Computed values

We ran rev-vdW-DF2 on SiI2N(C(CH3)(NCH3))(CH3) adsorbed on Si-terminated MnP-type RhSi(011) (axes b < a < c) (remark: some starts fell apart, so it may be short-lived) and found that its nitrogen–silicon bond length in the adsorbate is 1.89 Å and its longest intra-adsorbate Si-I bond length is 2.90 Å. When SiHN(C(CH₃)(NCH₃))(CH₃) on Ru(101̄5) is calculated with rev-vdW-DF2 (remark: some starts fell apart, so it may be short-lived), the nitrogen–silicon bond length in the adsorbate is 1.88 Å and the silicon–hydrogen bond length in the adsorbate is 1.76 Å.